DFT results

When O-deficient site (V_O) with added N close to the a-HfO2/a-InGa3Zn2O8 interface (2.0 Å into the amorphous HfO2 from interface 1) is calculated with TASK (remark: one site in one model; a metastable level in HSE06; the defect moves or rebonds away from this site; includes a wider rearrangement of the stack; the same calculation in HSE06 missed its lab check), the +4/+3 trap level above the valence band edge of amorphous InGa3Zn2O8 is 2.35 eV and the +3/+2 trap level above the valence band edge of amorphous InGa3Zn2O8 is 2.34 eV.
We ran HSE06 on N_O defect near the interface between amorphous Al2O3 and the amorphous InGa3Zn2O8 beneath it (6.3 Å into the amorphous InGa3Zn2O8 from interface 1) (remark: one site in one model; the glass itself may hold the carrier; includes a wider rearrangement of the stack; an unsure charge correction; this method missed its lab check) and found that its +4/-1 trap level above the valence band edge of amorphous InGa3Zn2O8 is 2.79 eV.